Computed values

Formula, Symmetry, Case, Method, Remark, Result
(11-2) monoclinic LaGaTiO5 surface, #15, "O-terminated, with O and O beneath, from the bulk band edges", DFT-HSE06, -, E_vac − E_CBM 2.70 eV
LiCa7Ge3H3, Pnma, "Pm on Ca's site, site 8d at 0.18 0.12 0.55", r²SCAN with HSE06 band edges, 4f levels left out, (+1/0) thermodynamic transition level above the valence band edge 1.23 eV; (+1/0) thermodynamic transition level below the conduction band edge 0.01 eV